DFT results

[DFT (r2SCAN)] Hf2Au3 (space group P4/nmm): C_abs/V of a small sphere in water (400–700 nm) = 11 μm²/μm³, C_abs/V of a small sphere in water (700–1350 nm) = 5.2 μm²/μm³
[DFT (r2SCAN)] HfTa2Sn (space group P21/m): C_abs/V of a small sphere in water (400–700 nm) = 14 μm²/μm³, C_abs/V of a small sphere in water (700–1350 nm) = 5.4 μm²/μm³
[DFT (r2SCAN)] Mg4Pd2Zn3 (space group P-3m1): C_abs/V of a small sphere in water (400–700 nm) = 13 μm²/μm³, C_abs/V of a small sphere in water (700–1350 nm) = 4.7 μm²/μm³
[DFT (r2SCAN)] Ca5Ag4Sn (space group P4/mmm): C_abs/V of a small sphere in water (400–700 nm) = 39 μm²/μm³, C_abs/V of a small sphere in water (700–1350 nm) = 5.4 μm²/μm³
[DFT (r2SCAN)] Ca4Ag2Au (space group R-3m): C_abs/V of a small sphere in water (400–700 nm) = 48 μm²/μm³, C_abs/V of a small sphere in water (700–1350 nm) = 4.2 μm²/μm³
[DFT (r2SCAN)] Y4Cu3O4S4 (space group I-42m): C_abs/V of a small sphere in water (400–700 nm) = 2.2 μm²/μm³, C_abs/V of a small sphere in water (700–1350 nm) = 1.8 μm²/μm³
[r2SCAN+U] 4H hexagonal perovskite BaCrO3: C_abs/V of a small sphere in water (400–700 nm) = 4.8 μm²/μm³, C_abs/V of a small sphere in water (700–1350 nm) = 9.0 μm²/μm³
[r2SCAN+rVV10] GaGeSb (space group R-3m): C_abs/V of a small sphere in water (400–700 nm) = 5.5 μm²/μm³, C_abs/V of a small sphere in water (700–1350 nm) = 1.1 μm²/μm³
[DFT (r2SCAN)] Ta3Cu3N (space group Fd-3m): C_abs/V of a small sphere in water (400–700 nm) = 16 μm²/μm³, C_abs/V of a small sphere in water (700–1350 nm) = 5.4 μm²/μm³
[DFT (r2SCAN)] ThNi2B2C (space group I4/mmm): C_abs/V of a small sphere in water (400–700 nm) = 18 μm²/μm³, C_abs/V of a small sphere in water (700–1350 nm) = 8.2 μm²/μm³
[DFT (r2SCAN)] ScPtCuAu (space group I-4m2): C_abs/V of a small sphere in water (400–700 nm) = 12 μm²/μm³, C_abs/V of a small sphere in water (700–1350 nm) = 5.1 μm²/μm³
[DFT (r2SCAN)] Ca2Zn3Si (space group Fmmm): C_abs/V of a small sphere in water (400–700 nm) = 25 μm²/μm³, C_abs/V of a small sphere in water (700–1350 nm) = 5.6 μm²/μm³
[DFT (r2SCAN)] LaPd6Pt6 (space group Immm): C_abs/V of a small sphere in water (400–700 nm) = 16 μm²/μm³, C_abs/V of a small sphere in water (700–1350 nm) = 3.6 μm²/μm³
[DFT (r2SCAN)] Ca2ZnSn (space group Fm-3m): C_abs/V of a small sphere in water (400–700 nm) = 20 μm²/μm³, C_abs/V of a small sphere in water (700–1350 nm) = 4.9 μm²/μm³
[DFT (r2SCAN)] FeIrGa (space group P-62m): C_abs/V of a small sphere in water (400–700 nm) = 12 μm²/μm³, C_abs/V of a small sphere in water (700–1350 nm) = 3.9 μm²/μm³
[DFT (r2SCAN)] Sr3MgIn2 (space group Cmmm): C_abs/V of a small sphere in water (400–700 nm) = 30 μm²/μm³, C_abs/V of a small sphere in water (700–1350 nm) = 8.4 μm²/μm³